Compound; Symmetry; System; Theory; Remark; Result
LiSr₂CuAs₂; #187; -; vdW-DF-C09; doubtful: the result may owe much to the strain of another method's geometry; theoretical VBM–CBM gap 0.47 eV
ZnVO₃; #63; -; DFT-r2SCAN; without LO-TO splitting; top zone-centre optical mode 982 1/cm
Sb4O7; P-1; on the lattice of Bi4O7; DD-r2SCANH; -; theoretical VBM–CBM gap 4.06 eV
BiNbO4; C2; on the lattice of BiVO4; DFT-PBEsol; -; "strong-absorption onset (α = 10 μm⁻¹) 4.036 eV; 589 nm reflectivity 18.53 %; optical constant n at 589 nm 2.512; optical constant k at λ = 589 nm 0.000; optical constant n at 193 nm 2.399; optical constant k at λ = 193 nm 1.562"
GaAl₂PAs₂; #119; [001] axis strained uniaxially by -2%; DFT-r2SCAN; -; average Poisson strain 0.650 %
MgZn₃S₂Se₂; #156; same cell size and shape as CdZn₃S₂Se₂; DFT-HSE06; -; theoretical smallest direct gap 2.638 eV
Na₃TaSSe₃; #160; -; SG4; doubtful: it includes the strain energy of another functional's geometry; E_f -0.91 eV per atom
MnZnP₂O₇; #5; -; PBEsol+U; -; net spin moment 0.45 μB/atom
InAl₂NP₂; #156; -; PBE0; -; theoretical VBM–CBM gap 1.52 eV
GeN; Pnnm; -; r2SCAN+D3(BJ); -; mean atomic volume 14.5 Å3/atom
AgAu₅Cd₂; #139; -; DFT-HSE06; -; mean atomic volume 18.1 Å3/atom
In₅NP₄; #160; -; rev-vdW-DF2; -; mean atomic volume 24.3 Å3/atom
Zn2GaAl3O8; R-3m; -; HSE06+BSE; -; BSE refractive index at 589 nm 1.882
TaNi₄Al₅; #123; -; r2SCAN+rVV10; -; D(E) averaged from about 0.2 eV below to about 0.2 eV above E_F 0.367 states/eV per atom
Ti2SnC; R3m; on the lattice of Ti2GaC; HSE12s; -; "D(E) averaged from about 0.2 eV below to about 0.2 eV above E_F 0.298 states/eV per atom; mean carrier speed at the Fermi energy 6.538 10⁵ m/s"
InGaAlAs₃; #9; -; MACE-MPA-0 (machine-learned potential); without LO-TO splitting; top zone-centre optical mode 331 1/cm